Computed values

When Mo on C's site in C (space group Fd-3m) (charge -1, 1 unpaired electron, no free-carrier scattering, 1e20 defects/cm³) is calculated with r2SCAN + T-matrix and Boltzmann transport (remark: this method missed its lab check on dopants that give free carriers; leaves out scattering by the defect's spin or reorientation; rough, as its electronic state depends on the k-points; the force constants are rough), the mean phonon-defect scattering rate (4 THz) is 11 ns⁻¹, the mean phonon-defect scattering rate (6 THz) is 560 ns⁻¹, the mean phonon-defect scattering rate (8 THz) is 68 ns⁻¹, the mean phonon-defect scattering rate (12 THz) is 71 ns⁻¹, the mean phonon-defect scattering rate (16 THz) is 170 ns⁻¹ and the mean phonon-defect scattering rate (24 THz) is 120 ns⁻¹. When a Cu-for-Ga substitution (Cu_Ga) in GaN (gallium nitride) (q = -1, 1 unpaired spin, defect density 1e20 cm⁻³, without phonon-carrier scattering) is calculated with PBEsol (partly with r2SCAN force constants) + T-matrix and Boltzmann transport (remark: the same calculation in r2SCAN missed its lab check on dopants that give free carriers; the defect's scattering is probably a little low; leaves out scattering by the defect's spin or reorientation; sensitive to a small gap between the defect's levels), the mean phonon-defect scattering rate (1 THz) is 19 ns⁻¹, the mean phonon-defect scattering rate (1.5 THz) is 290 ns⁻¹, the mean phonon-defect scattering rate (2 THz) is 180 ns⁻¹, the mean phonon-defect scattering rate (3 THz) is 120 ns⁻¹, the mean phonon-defect scattering rate (4 THz) is 64 ns⁻¹ and the mean phonon-defect scattering rate (6 THz) is 52 ns⁻¹. We ran PBEsol (partly with r2SCAN force constants) + T-matrix and Boltzmann transport on a Na-for-Ga substitution (Na_Ga) in rhombohedral ZnInGaO4 (indium gallium zinc oxide) (space group #160) (ordered cell, defect charge -2, defect density 1e20 cm⁻³, scattering by free carriers not included) (remark: the same calculation in r2SCAN missed its lab check on dopants that give free carriers; the defect's scattering is probably a little low; the real, disordered material conducts heat much less well) and found that its mean phonon-defect scattering rate (0.5 THz) is 0.029 ns⁻¹, its mean phonon-defect scattering rate (1 THz) is 0.44 ns⁻¹, its mean phonon-defect scattering rate (1.5 THz) is 2.3 ns⁻¹, its mean phonon-defect scattering rate (2 THz) is 28 ns⁻¹, its mean phonon-defect scattering rate (3 THz) is 38 ns⁻¹ and its mean phonon-defect scattering rate (4 THz) is 51 ns⁻¹. When a N-for-P substitution (N_P) in zinc-blende aluminum phosphide (neutral point defects, number density 1·10²⁰ cm⁻³) is calculated with PBEsol (partly with r2SCAN force constants) + T-matrix and Boltzmann transport (remark: the same calculation in r2SCAN missed its lab check), the mean phonon-defect scattering rate (1 THz) is 0.033 ns⁻¹, the mean phonon-defect scattering rate (1.5 THz) is 0.25 ns⁻¹, the mean phonon-defect scattering rate (2 THz) is 1.3 ns⁻¹, the mean phonon-defect scattering rate (3 THz) is 14 ns⁻¹, the mean phonon-defect scattering rate (4 THz) is 58 ns⁻¹ and the mean phonon-defect scattering rate (6 THz) is 170 ns⁻¹. When an O-for-N substitution (O_N) in cubic boron nitride (+1 charge state, 1 × 10²⁰ defects per cm³, excluding phonon scattering by free carriers) is calculated with r2SCAN + T-matrix and Boltzmann transport (remark: this method missed its lab check on dopants that give free carriers; the defect's scattering is probably a little low), the mean phonon-defect scattering rate (3 THz) is 0.018 ns⁻¹, the mean phonon-defect scattering rate (4 THz) is 0.062 ns⁻¹, the mean phonon-defect scattering rate (6 THz) is 0.36 ns⁻¹, the mean phonon-defect scattering rate (8 THz) is 1.3 ns⁻¹, the mean phonon-defect scattering rate (12 THz) is 12 ns⁻¹ and the mean phonon-defect scattering rate (16 THz) is 73 ns⁻¹. When a F-for-P substitution (F_P) in GaP (gallium phosphide) (charge state 0, off-center F resembling a vacancy-interstitial pair, defect density 1e20 cm⁻³) is calculated with r2SCAN + T-matrix and Boltzmann transport (remark: this method missed its lab check), the mean phonon-defect scattering rate (0.5 THz) is 0.041 ns⁻¹, the mean phonon-defect scattering rate (1 THz) is 0.78 ns⁻¹, the mean phonon-defect scattering rate (1.5 THz) is 6.1 ns⁻¹, the mean phonon-defect scattering rate (2 THz) is 56 ns⁻¹ and the mean phonon-defect scattering rate (3 THz) is 69 ns⁻¹. We ran r2SCAN + T-matrix and Boltzmann transport on a Ge-for-Zn substitution (Ge_Zn) in ZnO (zinc oxide) (+2 charge state, 1 × 10²⁰ defects per cm³, excluding phonon scattering by free carriers) (remark: this method missed its lab check on dopants that give free carriers; the defect's scattering is probably a little low) and found that its mean phonon-defect scattering rate (1.5 THz) is 1.3 ns⁻¹, its mean phonon-defect scattering rate (2 THz) is 4.5 ns⁻¹, its mean phonon-defect scattering rate (3 THz) is 42 ns⁻¹ and its mean phonon-defect scattering rate (4 THz) is 49 ns⁻¹. When interstitial Zn in bixbyite In2O3 (space group Ia-3) (charge +2, no free-carrier scattering, 1e20 defects/cm³) is calculated with HSE06 (partly with r2SCAN force constants) + T-matrix and Boltzmann transport (remark: the same calculation in r2SCAN missed its lab check on dopants that give free carriers; the defect's scattering is probably a little low), the mean phonon-defect scattering rate (0.5 THz) is 0.14 ns⁻¹, the mean phonon-defect scattering rate (1 THz) is 3.0 ns⁻¹, the mean phonon-defect scattering rate (1.5 THz) is 33 ns⁻¹, the mean phonon-defect scattering rate (2 THz) is 170 ns⁻¹, the mean phonon-defect scattering rate (3 THz) is 130 ns⁻¹ and the mean phonon-defect scattering rate (4 THz) is 120 ns⁻¹. When a Zn-for-C substitution (Zn_C) in 4H-silicon carbide (4H phase, 1×10²⁰ defects/cm³ on C h sites, +1 charge state, spin moment 3 μB each, excluding scattering by free carriers) is calculated with r2SCAN + T-matrix and Boltzmann transport (remark: this method missed its lab check on dopants that give free carriers; the defect's scattering is probably a little low; leaves out scattering by the defect's spin or reorientation), the mean phonon-defect scattering rate (2 THz) is 0.74 ns⁻¹, the mean phonon-defect scattering rate (3 THz) is 9.1 ns⁻¹, the mean phonon-defect scattering rate (4 THz) is 420 ns⁻¹, the mean phonon-defect scattering rate (6 THz) is 60 ns⁻¹, the mean phonon-defect scattering rate (8 THz) is 110 ns⁻¹ and the mean phonon-defect scattering rate (12 THz) is 120 ns⁻¹. We ran HSE06 (partly with r2SCAN force constants) + T-matrix and Boltzmann transport on Br on As's site in zinc-blende GaAs (charge +2, no free-carrier scattering, 1e20 defects/cm³) (remark: the same calculation in r2SCAN missed its lab check on dopants that give free carriers; the defect's scattering is probably a little low) and found that its mean phonon-defect scattering rate (0.5 THz) is 0.055 ns⁻¹, its mean phonon-defect scattering rate (1 THz) is 1.1 ns⁻¹, its mean phonon-defect scattering rate (1.5 THz) is 9.7 ns⁻¹, its mean phonon-defect scattering rate (2 THz) is 44 ns⁻¹, its mean phonon-defect scattering rate (3 THz) is 55 ns⁻¹ and its mean phonon-defect scattering rate (4 THz) is 97 ns⁻¹. We ran HSE06 (partly with r2SCAN force constants) + T-matrix and Boltzmann transport on a C-for-O substitution (C_O) in β-gallium(III) oxide (threefold-coordinated O site (two tetrahedral Ga neighbors), +4 charge state, C relaxed off-site, resembling an interstitial-vacancy pair, free-carrier scattering neglected, defect concentration 1×10²⁰ cm⁻³) (remark: the same calculation in r2SCAN missed its lab check on dopants that give free carriers; the defect's scattering is probably a little low; the longest shear waves are probably too slow; rough, as an atom is too loosely held to be harmonic) and found that its mean phonon-defect scattering rate (1 THz) is 130 ns⁻¹. When Ta on a lattice site (Ta_Si) in Si (silicon) (off-centre Ta configuration, q = +1, n_def = 1 × 10^20 cm^-3, phonon–electron scattering omitted) is calculated with HSE06 (partly with r2SCAN force constants) + T-matrix and Boltzmann transport (remark: the same calculation in r2SCAN missed its lab check on dopants that give free carriers; from a small supercell, whose images affect the defect strongly), the mean phonon-defect scattering rate (1 THz) is 1.4 ns⁻¹, the mean phonon-defect scattering rate (1.5 THz) is 13 ns⁻¹, the mean phonon-defect scattering rate (2 THz) is 240 ns⁻¹, the mean phonon-defect scattering rate (3 THz) is 170 ns⁻¹, the mean phonon-defect scattering rate (4 THz) is 180 ns⁻¹ and the mean phonon-defect scattering rate (6 THz) is 150 ns⁻¹. When H in an interstitial position (H_i) in InN (indium nitride) (+1 charge state, 1 × 10²⁰ defects per cm³, excluding phonon scattering by free carriers) is calculated with PBEsol (partly with r2SCAN force constants) + T-matrix and Boltzmann transport (remark: the same calculation in r2SCAN missed its lab check on dopants that give free carriers; the defect's scattering is probably a little low; from a small supercell, whose images affect the defect strongly; the host's gap nearly or wholly closes in this functional; rough, as an atom is too loosely held to be harmonic), the mean phonon-defect scattering rate (0.5 THz) is 0.018 ns⁻¹, the mean phonon-defect scattering rate (1 THz) is 0.36 ns⁻¹, the mean phonon-defect scattering rate (1.5 THz) is 3.2 ns⁻¹, the mean phonon-defect scattering rate (2 THz) is 32 ns⁻¹, the mean phonon-defect scattering rate (3 THz) is 42 ns⁻¹ and the mean phonon-defect scattering rate (4 THz) is 29 ns⁻¹. When an Al-for-B substitution (Al_B) in zinc-blende boron arsenide (neutral point defects, number density 1·10²⁰ cm⁻³) is calculated with r2SCAN + T-matrix and Boltzmann transport (remark: this method missed its lab check), the mean phonon-defect scattering rate (1.5 THz) is 0.16 ns⁻¹, the mean phonon-defect scattering rate (2 THz) is 0.54 ns⁻¹, the mean phonon-defect scattering rate (3 THz) is 4.7 ns⁻¹, the mean phonon-defect scattering rate (4 THz) is 80 ns⁻¹, the mean phonon-defect scattering rate (6 THz) is 60 ns⁻¹ and the mean phonon-defect scattering rate (8 THz) is 29 ns⁻¹. When a Re-for-Al substitution (Re_Al) in sapphire (aluminum oxide) (defect conc. 1E20/cm3, q = +1, 3 unpaired e⁻, excl. free-carrier scattering) is calculated with PBEsol (partly with r2SCAN force constants) + T-matrix and Boltzmann transport (remark: the same calculation in r2SCAN missed its lab check on dopants that give free carriers; the defect's scattering is probably a little low; leaves out scattering by the defect's spin or reorientation), the mean phonon-defect scattering rate (2 THz) is 4.8 ns⁻¹, the mean phonon-defect scattering rate (3 THz) is 54 ns⁻¹, the mean phonon-defect scattering rate (4 THz) is 430 ns⁻¹, the mean phonon-defect scattering rate (6 THz) is 140 ns⁻¹, the mean phonon-defect scattering rate (8 THz) is 110 ns⁻¹ and the mean phonon-defect scattering rate (12 THz) is 120 ns⁻¹. When B on a lattice site (B_Ge) in Ge (germanium) (-1 charge state, 1 × 10²⁰ defects per cm³, excluding phonon scattering by free carriers) is calculated with r2SCAN + T-matrix and Boltzmann transport (remark: this method missed its lab check on dopants that give free carriers), the mean phonon-defect scattering rate (0.5 THz) is 0.0099 ns⁻¹, the mean phonon-defect scattering rate (1 THz) is 0.17 ns⁻¹, the mean phonon-defect scattering rate (1.5 THz) is 1.2 ns⁻¹, the mean phonon-defect scattering rate (2 THz) is 9.7 ns⁻¹, the mean phonon-defect scattering rate (3 THz) is 60 ns⁻¹ and the mean phonon-defect scattering rate (4 THz) is 80 ns⁻¹. We ran r2SCAN + T-matrix and Boltzmann transport on a Cl-for-P substitution (Cl_P) in InP (indium phosphide) (+2 charge state, 1 × 10²⁰ defects per cm³, excluding phonon scattering by free carriers) (remark: this method missed its lab check on dopants that give free carriers; the defect's scattering is probably a little low) and found that its mean phonon-defect scattering rate (0.5 THz) is 0.096 ns⁻¹, its mean phonon-defect scattering rate (1 THz) is 2.9 ns⁻¹, its mean phonon-defect scattering rate (1.5 THz) is 49 ns⁻¹, its mean phonon-defect scattering rate (2 THz) is 49 ns⁻¹ and its mean phonon-defect scattering rate (3 THz) is 54 ns⁻¹. When a Sb-for-B substitution (Sb_B) in zinc-blende boron phosphide (neutral point defects, number density 1·10²⁰ cm⁻³) is calculated with HSE06 (partly with r2SCAN force constants) + T-matrix and Boltzmann transport (remark: the same calculation in r2SCAN missed its lab check; rough, as its electronic state depends on the k-points), the mean phonon-defect scattering rate (1.5 THz) is 1.8 ns⁻¹, the mean phonon-defect scattering rate (2 THz) is 47 ns⁻¹, the mean phonon-defect scattering rate (3 THz) is 87 ns⁻¹, the mean phonon-defect scattering rate (4 THz) is 27 ns⁻¹, the mean phonon-defect scattering rate (6 THz) is 70 ns⁻¹ and the mean phonon-defect scattering rate (8 THz) is 120 ns⁻¹. We ran HSE06 (partly with r2SCAN force constants) + T-matrix and Boltzmann transport on a Zr-for-Mg substitution (Zr_Mg) in MgO (magnesium oxide) (+2 charge state, 1 × 10²⁰ defects per cm³, excluding phonon scattering by free carriers) (remark: the same calculation in r2SCAN missed its lab check on dopants that give free carriers; the defect's scattering is probably a little low) and found that its mean phonon-defect scattering rate (2 THz) is 0.69 ns⁻¹, its mean phonon-defect scattering rate (3 THz) is 4.4 ns⁻¹, its mean phonon-defect scattering rate (4 THz) is 28 ns⁻¹, its mean phonon-defect scattering rate (6 THz) is 180 ns⁻¹, its mean phonon-defect scattering rate (8 THz) is 110 ns⁻¹ and its mean phonon-defect scattering rate (12 THz) is 200 ns⁻¹. When H in an interstitial position (H_i) in AlN (aluminum nitride) (-1 charge state, 1 × 10²⁰ defects per cm³, excluding phonon scattering by free carriers) is calculated with PBEsol (partly with r2SCAN force constants) + T-matrix and Boltzmann transport (remark: the same calculation in r2SCAN missed its lab check on dopants that give free carriers; the defect's scattering is probably a little low), the mean phonon-defect scattering rate (2 THz) is 0.21 ns⁻¹, the mean phonon-defect scattering rate (3 THz) is 0.96 ns⁻¹, the mean phonon-defect scattering rate (4 THz) is 2.7 ns⁻¹, the mean phonon-defect scattering rate (6 THz) is 13 ns⁻¹, the mean phonon-defect scattering rate (8 THz) is 48 ns⁻¹ and the mean phonon-defect scattering rate (12 THz) is 37 ns⁻¹. We ran HSE06 (partly with r2SCAN force constants) + T-matrix and Boltzmann transport on a C-for-Si substitution (C_Si) in beta-silicon nitride (neutral point defects, number density 1·10²⁰ cm⁻³) (remark: the same calculation in r2SCAN missed its lab check; this method makes the pure crystal's conductivity far too high) and found that its mean phonon-defect scattering rate (2 THz) is 0.15 ns⁻¹, its mean phonon-defect scattering rate (3 THz) is 1.4 ns⁻¹, its mean phonon-defect scattering rate (4 THz) is 2.8 ns⁻¹, its mean phonon-defect scattering rate (6 THz) is 13 ns⁻¹, its mean phonon-defect scattering rate (8 THz) is 42 ns⁻¹ and its mean phonon-defect scattering rate (12 THz) is 76 ns⁻¹. We ran r2SCAN + T-matrix and Boltzmann transport on an As-for-Ge substitution (As_Ge) in tetragonal germania (+1 charge state, 1 × 10²⁰ defects per cm³, excluding phonon scattering by free carriers) (remark: this method missed its lab check on dopants that give free carriers; the defect's scattering is probably a little low; the change in the bonds probably reaches beyond the atoms calculated) and found that its mean phonon-defect scattering rate (1.5 THz) is 0.036 ns⁻¹, its mean phonon-defect scattering rate (2 THz) is 0.12 ns⁻¹, its mean phonon-defect scattering rate (3 THz) is 0.76 ns⁻¹, its mean phonon-defect scattering rate (4 THz) is 3.4 ns⁻¹, its mean phonon-defect scattering rate (6 THz) is 18 ns⁻¹ and its mean phonon-defect scattering rate (8 THz) is 23 ns⁻¹. When a P-for-Al substitution (P_Al) in AlSb (aluminum antimonide) (neutral point defects, number density 1·10²⁰ cm⁻³) is calculated with PBEsol (partly with r2SCAN force constants) + T-matrix and Boltzmann transport (remark: the same calculation in r2SCAN missed its lab check; from a small supercell, whose images affect the defect strongly), the mean phonon-defect scattering rate (0.5 THz) is 0.76 ns⁻¹, the mean phonon-defect scattering rate (1 THz) is 39 ns⁻¹, the mean phonon-defect scattering rate (1.5 THz) is 120 ns⁻¹, the mean phonon-defect scattering rate (2 THz) is 49 ns⁻¹ and the mean phonon-defect scattering rate (3 THz) is 18 ns⁻¹.